Crystal	Symmetry	System	Theory	Electron effective mass m* [m₀]
MgGaAlS3Se	Cc	-	SOGGA	0.23
LiNbO3-type zinc metagermanate	#161	at 4.5 gigapascals	HSE	0.27